First-principles data

Formula; Symmetry; Case; Theory; Remark; Result
Ag3Cu3Al; R3m; -; PBEsol; -; density of states within about 0.4 eV of the Fermi level 0.283 states/eV per atom
Fe4 Mn1 Ni1 (0 1 0) surface; #38; 7.1 Å thick film; LDA; -; work function 3.97 eV
Al2 As3 In4 P2 Sb1; #6; -; PET-OMAD-S (machine-learned potential); -; "shear modulus (Hill average) 25.79 GPa; Young's modulus (Hill average) 67.29 GPa; highest zone-centre vibration of the computed cell 403.8 cm⁻¹; energy of mixing from In2AlPAs2 and In2AlPSb2 in the Pm structure 9.176 meV/atom; Poisson's ratio (Hill average) 0.305; Vickers hardness (empirical estimate) 3.895 GPa"
Fe5 Ge3; #15; Mo at the Fe position (Mo_Fe) (site 1 of 3), substitution level 1/20; PBEsol; -; substitution energy 0.83 eV
Mo3 S4 Se4 V1; #44; W at the Mo position (W_Mo) (next to 4 S and 2 Se), substitution level 1/6; HSE06; doubtful: it includes the strain energy of another functional's geometry; substitution energy 0.21 eV
Ru1 V8; #139; -; r2SCAN; -; "lattice constant a 8.951 Å; lattice constant c 2.962 Å; density 7.117 g/cm³; mean distance to the nearest neighbour 2.568 Å; shortest distance between two atoms 2.562 Å"
Ag1 Bi1 Mg1; #129; -; PET-OMat-S (machine-learned potential); -; "elastic constant C11 72.95 GPa; elastic constant C12 19.10 GPa; elastic constant C13 43.71 GPa; elastic constant C33 74.22 GPa; elastic constant C44 -5.36 GPa"
Be2Zn3S3Se2; R3m; neutral S vacancy (next to 3 Be and 1 Zn), 40-atom cell; HSE06; -; "calculated widest gap near the Fermi level 2.074 eV; calculated gap between filled and empty levels 2.074 eV"
K1 Se3 Tl1 (1 1 0) surface; #36; 12.0 Å thick film; HSE06; -; surface energy 0.13 J/m²
La3In2Ga; P-3m1; (10-10) surface, 4.7 Å film; r2SCAN+SOC; -; density of states within about 0.2 eV of the Fermi level 0.873 states/eV per atom
Nb4 Ni1 P1 (1 0 1) surface; #124; 5.8 Å thick film; PBEsol; -; surface energy 2.55 J/m²
Mo1 Ta5 W6; #71; -; HSE06; -; calculated band gap 0.00 eV